DFT results

A neutral I(i) center in cubic thallium(I) iodide (32-atom host supercell, I-rich regime) was studied in r2SCAN, where its formation energy equals 1.38 eV.